Simulation summary

Calculations on BCl3 on AlN(0001), top Al atoms three-quarters NH2-terminated and one-quarter NH3-terminated (coverage 1.00 per nm², intact) with r2SCAN+rVV10 (remark: the slab has an unscreened polarization field) yield a shortest bond from adsorbate B to surface N of 1.60 Å, a shortest hydrogen bond donated by surface N-H groups, H···Cl distance of 2.26 Å and a largest B-Cl bond length change upon adsorption of 0.154 Å.